With transition-state theory on ωB97M-V//r²SCAN+rVV10, we obtain for GeH4 adsorbed on methylated amorphous SiO2 (a model of SiOCH), with 2.8 Si-CH3 and 1.4 OH per nm² (1.45 nm² cell, gas at 10 Pa) (remark: not checked against measurements; one patch of a glass that a learned potential made; the slab may have a lower form) a log₁₀ of the equilibrium fractional surface coverage of the undissociated molecule at 250 °C, reactions excluded of -7.3.

Calculations on methoxo(methyl)bis(methylcyclopentadienyl)hafnium adsorbed on a full inhibitor layer of acetylacetone (enol) (bound by Hacac + NH2* → C5H7O2* + NH3; 3.4 per nm²), less one molecule per cell, on amorphous Si3N4 with surface densities of 4.3 NH2 and 4.3 NH per nm² (1.16 nm² cell, gas at 10 Pa) with transition-state theory on rev-vdW-DF2//r²SCAN+rVV10 (remark: not checked against measurements; one patch of a glass that a learned potential made; the slab has a lower form; with estimated vibrations) yield a log₁₀ of the equilibrium fractional surface coverage of the undissociated molecule at 250 °C, reactions excluded of -8.1.